Task: estimate the r²SCAN result for the (101) surface of SrZnSbF (space group P4/nmm) (ending in Sr over ZnF).
Answer: change in distance of the outermost Sr atoms from the slab midplane on relaxation -0.35 Å

Task: estimate the r²SCAN result for the (100) surface of Zr2Sn (space group Pnma) (ending in Zr over Zr and Sn).
Answer: change in distance of the outermost Zr atoms from the slab midplane on relaxation -0.16 Å

Q: What does r²SCAN give for the (10-10) surface plane of NbCrGe (space group P-62m) (top layer Nb, then Ge)?
A: The change in distance of the outermost Nb atoms from the slab midplane on relaxation is -0.30 Å.

Q: What does r2SCAN+rVV10 give for the (20-1) surface plane of ordered Ba₀.₅Sr₀.₂₅Ca₀.₂₅Se (space group P2/m) (top layer half a layer of SrCa, then Se)?
A: The change in distance of the outermost Ca atoms from the slab midplane on relaxation is -0.53 Å and the change in distance of the outermost Sr atoms from the slab midplane on relaxation is -0.33 Å.

Q: What does r²SCAN give for the (100) surface plane of MnGaAl (space group P4₂/mmc) (top layer half a layer of GaAl, then Mn₂GaAl)?
A: The change in distance of the outermost Ga atoms from the slab midplane on relaxation is 0.00 Å and the change in distance of the outermost Al atoms from the slab midplane on relaxation is 0.01 Å.

Task: estimate the r2SCAN+U+rVV10 result for the (010) surface of KMo2O2Cl7 (space group C2/c) (ending in KCl3 over 2 Cl and O2Cl2).
Answer: change in distance of the outermost Cl atoms from the slab midplane on relaxation 0.04 Å and change in distance of the outermost K atoms from the slab midplane on relaxation -0.23 Å

Task: estimate the r²SCAN result for the (001) surface of CaPtGe2 (space group Cmcm) (ending in half a plane of CaGe2 over Ge).
Answer: change in distance of the outermost Ca atoms from the slab midplane on relaxation -0.13 Å

Task: estimate the r²SCAN result for the (110) surface plane of ZnNi₂O₄ (space group I4₁/a) (top layer half a layer of Zn, then O).
Answer: change in distance of the outermost Zn atoms from the slab midplane on relaxation -0.72 Å

Task: estimate the r2SCAN+rVV10 result for the (110) surface plane of BaSeF (space group C2/m) (top layer Ba, then F).
Answer: change in distance of the outermost Ba atoms from the slab midplane on relaxation -0.23 Å

Task: estimate the r²SCAN result for the (20-1) surface plane of Fe₂VSe₄ (space group C2/m) (top layer Se, then Se and Fe).
Answer: change in distance of the outermost Se atoms from the slab midplane on relaxation 0.01 Å

Q: What does r²SCAN give for the (101) surface plane of SrCuV₂O₇ (space group Pnma) (top layer 2 O, then Cu (out of CuV), V (out of CuV), 2 O and 2 O)?
A: The change in distance of the outermost O atoms from the slab midplane on relaxation is -0.19 Å.

Q: What does r2SCAN+U give for the (0001) surface of MnZr(BO3)2 (space group R-3) (ending in half a plane of Mn over BO3)?
A: The change in distance of the outermost Mn atoms from the slab midplane on relaxation is -0.67 Å.

Task: estimate the r²SCAN result for the (110) surface plane of SrB₄S₇ (space group Pmn2₁) (top layer S, then Sr).
Answer: change in distance of the outermost S atoms from the slab midplane on relaxation 0.15 Å

Q: What does r²SCAN give for the (001) surface of Sc2S (space group P4/nmm) (ending in S over Sc)?
A: The change in distance of the outermost S atoms from the slab midplane on relaxation is 0.01 Å.

Task: estimate the r²SCAN result for the (110) surface plane of YbMn₄Al₈ (space group I4/mmm) (top layer half a layer of Mn, then 2 Al).
Answer: change in distance of the outermost Mn atoms from the slab midplane on relaxation 0.10 Å

Task: estimate the r²SCAN result for the (110) surface of Sc2GeO5 (space group C2/c) (ending in O over 2 O).
Answer: change in distance of the outermost O atoms from the slab midplane on relaxation -0.22 Å

Task: estimate the r²SCAN result for the (001) surface plane of WCoP (space group Pnma) (top layer W, then P).
Answer: change in distance of the outermost W atoms from the slab midplane on relaxation -0.24 Å

Q: What does r²SCAN give for the (11-26) surface plane of Ni₆ZnAl₈ (space group R-3) (top layer Ni₆ZnAl₈, then Ni₆ZnAl₈)?
A: The change in distance of the outermost Ni atoms from the slab midplane on relaxation is -0.09 Å and the change in distance of the outermost Zn atoms from the slab midplane on relaxation is 0.17 Å.

Q: What does r²SCAN give for the (001) surface of MnIr6Al5 (space group Cmmm) (ending in half a plane of Al over 3 Ir)?
A: The change in distance of the outermost Al atoms from the slab midplane on relaxation is -0.24 Å.

Task: estimate the r²SCAN result for the (01-12) surface of PbPtF6 (space group R-3m) (ending in F over 2 F).
Answer: change in distance of the outermost F atoms from the slab midplane on relaxation -0.14 Å

Task: estimate the r²SCAN result for the (10-11) surface of LaAl2Ge2 (space group P-3m1) (ending in Al over Ge).
Answer: change in distance of the outermost Al atoms from the slab midplane on relaxation -0.55 Å

Q: What does r2SCAN+rVV10 give for the (010) surface plane of MgHg₂Te₃ (space group Cmc2₁) (top layer MgHg₂Te₃, then MgHg₂Te₃)?
A: The change in distance of the outermost Hg atoms from the slab midplane on relaxation is -0.70 Å, the change in distance of the outermost Te atoms from the slab midplane on relaxation is 0.24 Å and the change in distance of the outermost Mg atoms from the slab midplane on relaxation is -0.72 Å.

Task: estimate the r2SCAN+U result for the (001) surface plane of Mg₄W₂O₉ (space group C2/c) (top layer Mg, then 3 O).
Answer: change in distance of the outermost Mg atoms from the slab midplane on relaxation -0.59 Å

Task: estimate the r²SCAN result for the (201) surface plane of BaPd₂S₄ (space group P2₁/m) (top layer S (out of 3 S), then S, 2 S (out of 3 S) and BaPd).
Answer: change in distance of the outermost S atoms from the slab midplane on relaxation -0.43 Å

Task: estimate the r²SCAN result for the (110) surface plane of β-Li₃TaO₄ (space group C2/c) (top layer Li₂O₂, then Li).
Answer: change in distance of the outermost O atoms from the slab midplane on relaxation 0.00 Å

Q: What does r²SCAN give for the (110) surface plane of Y₁₁Sn₁₀ (space group I4/mmm) (top layer half a layer of Sn, then 2 Sn and YSn₂)?
A: The change in distance of the outermost Sn atoms from the slab midplane on relaxation is 0.01 Å.

Task: estimate the r²SCAN result for the (20-1) surface of Ca2AuSi2 (space group C2/m) (ending in Si over Ca).
Answer: change in distance of the outermost Si atoms from the slab midplane on relaxation -0.49 Å

Task: estimate the r2SCAN+rVV10 result for the (0001) surface plane of Ti₃VTe₈ (space group R-3m) (top layer 4 Te, then Ti₃V).
Answer: change in distance of the outermost Te atoms from the slab midplane on relaxation 0.00 Å

Q: What does r2SCAN+rVV10 give for the (100) surface plane of ordered Mg₀.₂₅Cd₀.₇₅S (space group P-43m) (top layer half a layer of Cd, then 2 S)?
A: The change in distance of the outermost Cd atoms from the slab midplane on relaxation is -1.18 Å.

Task: estimate the r²SCAN result for the (100) surface plane of Ag₂HgSiSe₂S₂ (space group C2) (top layer half a layer of Ag, then Se).
Answer: change in distance of the outermost Ag atoms from the slab midplane on relaxation -1.15 Å

Task: estimate the r2SCAN+rVV10 result for the (111) surface plane of GeAsTe₂ (space group Pmmm) (top layer half a layer of GeTe, then AsTe).
Answer: change in distance of the outermost Ge atoms from the slab midplane on relaxation 0.15 Å and change in distance of the outermost Te atoms from the slab midplane on relaxation 0.09 Å

Task: estimate the r²SCAN result for the (100) surface of CaHfPt2 (space group P4/mmm) (ending in half a plane of Pt over CaHf).
Answer: change in distance of the outermost Pt atoms from the slab midplane on relaxation -0.28 Å